Calculated properties

Q: What does RPBE//rev-vdW-DF2 give for Ir(acac)3* -> Ir(CH3C(O)CC(CH3)O)(acac)2* + H* on Ir(111), CH3 precoverage 3.7 per nm² (1.61 nm² cell, acac: acetylacetonate)?
A: The TS energy shift, covered minus clean surface, gas-referenced is 1.66 eV.

Q: What does PBE0-D3(BJ) on r²SCAN+rVV10 geometries give for the reaction Zn-O + H2 → Zn-H + H-O of one molecule with one Zn-O bond in Zn2SiO4 (amorphous) (d(Zn–O) = 2.01 Å, bond selected for a low-lying product, attacked Zn 5-fold coordinated by O, leaving O bonded to 1 Si and 2 Zn, angles 95°, 140° to the bond) (remark: a learned potential made the glass)?
A: The calculated E_g(Γ) before the molecule arrives is 4.85 eV and the calculated supercell band gap at Γ with the unreacted molecule nearby is 4.91 eV.

Q: What does DFT-r2SCAN give for an O atom (bonded to 3 In and 1 Ga; 3.03 Å from the defect) at an O vacancy (charge 0; the missing O was bonded to 3 In and 1 Ga; nearest metals In at 1.9 Å, In at 2.1 Å, In at 2.4 Å, Ga at 2.4 Å and Ga at 3.7 Å) in a-In–Ga–Zn–O with cation ratio In:Ga:Zn = 3:2:1 (remark: such values missed their lab check; a learned potential made the glass; it may ionize in a larger cell)?
A: The C_Q(¹⁷O) is -2.01 MHz and the electric field gradient asymmetry parameter is 0.54.

Task: estimate the HISS result for a near-interface As vacancy at Al2O3 on As-terminated In0.5Ga0.5As(001) (site 9.7 Å inside In0.5Ga0.5As from interface 1, where the upper (001) face of In0.5Ga0.5As, terminated by As, meets Al2O3, with 2 Ga and 2 In nearest neighbours) (remark: one site in one model; shallow levels aren't counted).
Answer: charge state stable throughout the band gap of In0.5Ga0.5As 1 e

Task: estimate the r²SCAN-D4//rev-vdW-DF2 result for the sublimation Li2(C10H18N3)2(s) → Li2(C10H18N3)2(g) (C10H18N3 has SMILES CN(C)Cc1ccc(CN(C)C)[n-]1) (molecular crystal, space group P21/c, Z = 4 in the primitive cell) (remark: the same calculation in rev-vdW-DF2 missed its lab check on differences between like compounds).
Answer: electronic energy change on sublimation (no vibrational terms) 122.7 kJ mol⁻¹, subl. enthalpy (298 K, ΔE_static − 2RT approximation) 117.7 kJ mol⁻¹ and D4 London dispersion contribution to the sublimation energy (no vibrations) 80.1 kJ mol⁻¹

Task: estimate the harmonic transition-state theory on RPBE//rev-vdW-DF2 result for the reaction CH3CH2OH* → CH3CHOH* + H* on Ru(0001) precovered with 1.9 (Cp) per nm² (1.59 nm² cell) (remark: any barrier to entering the layer is left out).
Answer: log10 of the probability of reaction per impinging gas molecule at 300 °C, provided the layer does not block it -14.0

Q: What does DFT-r2SCAN give for a titanium interstitial in ordered inverse spinel zinc orthostannate in P4_122, tetragonal (remark: the spin is unsure; a lower state may be missing)?
A: The unpaired-spin count for q = +3 is 1.

Q: What does DFT-PBEsol give for Fe_1 on Rh(110)?
A: The d_min(adatom–Rh) at the lowest-energy adsorption site is 2.40 angstrom, the vertical distance above the outermost atom of the clean surface, at the minimum-energy site is 1.12 angstrom, the Bader charge in the most favourable adsorption site is 0.46 e and the absolute Hirshfeld spin moment of the adatom at its most stable site is 3.24 μB.

Q: What does ωB97X-D3(BJ) give for the transition state for the gas-phase protolysis reaction Zn(C2H5)(NH2) + NH3 → Zn(NH2)2 + C2H6 (on the singlet surface)?
A: The unsigned imaginary frequency ν_i is 1612 cm-1, the bond length d_Zn–H of the additional bond between the two reacting species is 1.84 angstrom, the Mayer bond order of the extra zinc–hydrogen bond connecting the two reactant fragments is 0.14 and the Hirshfeld charge of the first reactant fragment is 0.05 e.

Q: What does BEEF-vdW on rev-vdW-DF2 geometries give for an ordered monolayer of the carboxylic acid C9H18O2 (R-COOH → RCOO* + H*, R = octyl, H* on a surface anion) on bare tetragonal SrTiO3(001), SrO-ended (4.95 molecules/nm², 3 per cell) (remark: this kind of calculation missed its lab check; such changes were mostly too negative)?
A: The coating-induced work function change Δφ from the vacuum level shift under flat-band conditions is 2.14 eV.

Q: What does collision-limit rate theory on CCSD(T)//ωB97X-D3(BJ) give for the gas-phase ligand exchange Si(OCH3)4 + AlCl3 → SiCl(OCH3)3 + Al(CH3O)Cl2 (remark: not checked against measurements; no saddle was found, and the real rate may be far lower; the pair may be trapped as a complex)?
A: The base-10 logarithm of an upper limit to the limiting high-pressure rate constant k_∞ in cm³ molecule⁻¹ s⁻¹ at 100 °C is -12.5, the base-10 logarithm of an upper limit to the limiting high-pressure rate constant k_∞ in cm³ molecule⁻¹ s⁻¹ at 200 °C is -11.6, the base-10 logarithm of an upper limit to the limiting high-pressure rate constant k_∞ in cm³ molecule⁻¹ s⁻¹ at 300 °C is -11.0 and the base-10 logarithm of an upper limit to the limiting high-pressure rate constant k_∞ in cm³ molecule⁻¹ s⁻¹ at 400 °C is -10.6.

Q: What does DFT-r2SCAN give for a Ga atom (bonded to 4 O; 3.48 Å from the defect) at an O vacancy holding one H (charge -1; as H on metal; the missing O was bonded to 3 Ga; nearest metals Ga at 1.6 Å, Ga at 1.7 Å, Ga at 2.2 Å, Ga at 3.2 Å and Ga at 3.3 Å) in amorphous Ga-Zn mixed oxide with a molar Ga-to-Zn ratio of 5:1 (remark: not checked against measurements; a learned potential made the glass; metals trap two of the electrons; without the cell's charged background, about 0.2 eV higher per unit of positive charge; with the core hole its sign may differ)?
A: The initial-state ΔBE(Ga 1s) vs. the Ga mean in the defect-free film is 0.16 eV and the initial-state contribution to the Ga 1s binding energy shift, referenced to the same atom with no defect present is -0.09 eV.